First-principles data

DFT (PBE) predicts that SnGe₄Te₅ (I4/mmm) (remark: doubtful: the gap is so narrow that the bands may be inverted) has an electron effective mass of 0.12 electron masses. DFT (PBEsol) gives MgZnSc₄Se₈ (F4̄3m) (-1% isotropic strain within the (001) plane) an electron effective mass of 0.25 electron masses. r2SCAN meta-GGA predicts that H₄NF phase I has an electron effective mass of 0.63 electron masses. DFT (PBEsol) predicts that Y₂Ga₃Al₃N₈ (Pm) (in the In₂Ga₃Al₃N₈ lattice) has an electron effective mass of 0.25 electron masses. DFT (PBEsol) predicts that BaSnHf₂O₆ (P4/mmm) (at a pressure of 10 GPa) (remark: doubtful) has an electron effective mass of 0.82 electron masses. DFT (PBEsol) predicts that InAlGa2S6 (Cm) (-0.75% uniaxial strain along [010]) has an electron effective mass of 0.18 electron masses. r2SCAN+rVV10 gives PbSnO2 (Cmc21) (at 4.5 GPa) an electron effective mass of 0.26 electron masses. DFT (PBE) predicts that CdZnS₂ (P3m1) has an electron effective mass of 0.14 electron masses. DFT (PBE) gives HfZrO₄ (R3̄m) an electron effective mass of 0.84 electron masses. r2SCAN meta-GGA predicts that rorisite (CaFCl) (P4/nmm) (+2.4% isotropic strain within the (100) plane) has an electron effective mass of 0.68 electron masses. r2SCAN meta-GGA predicts that cinnabar-type HgSe (P3221) (remark: doubtful) has an electron effective mass of 0.61 electron masses. In experiments on HgSe (sphalerite, F-43m), the electron mass is 0.029 m_e. PBEsol+D3(BJ) predicts that Ga₅Al₃Se₈ (P3m1) ((0001) plane strained biaxially by +2%, remaining dimensions unchanged) has an electron effective mass of 0.13 electron masses. PBEsol+D3 predicts that BSbO₄ (P6₄22) has an electron effective mass of 0.39 electron masses. DFT-LDA predicts that MgZnSe₂ (Cm) (+1.2% [001] uniaxial strain) has an electron effective mass of 0.13 electron masses. PBE+D3(BJ) predicts that W3MoS8 (P-6m2) has an electron effective mass of 0.56 electron masses. r2SCAN meta-GGA predicts that MgGeO₂ (Pm) has an electron effective mass of 0.40 electron masses. DFT (PBEsol) predicts that In5AlP3As3 (P3m1) has an electron effective mass of 0.03 electron masses. r2SCAN meta-GGA predicts that Rb₂KNbO₈ (I4̄2m) has an electron effective mass of 2.64 electron masses. DFT (PBEsol) predicts that In₂AlGaO₆ (R3) (at a pressure of 6 GPa) has an electron effective mass of 0.24 electron masses. DFT (PBE) gives Cs₂PbSnCl₆ (P4/mmm) an electron effective mass of 0.25 electron masses. SCAN predicts that HfZrNi₂Sn₂ (R3m) has an electron effective mass of 0.53 electron masses. DFT (PBEsol) gives Sc3InAl2N6 (C2) (-1% uniaxial strain along [001]) an electron effective mass of 0.45 electron masses. WC predicts that YInN₂ (P4/nmm) has an electron effective mass of 0.27 electron masses. DFT (PBE) gives Li4Br3Cl (Pm-3m) (+1.12% shear strain between [001] and [110]) an electron effective mass of 0.38 electron masses.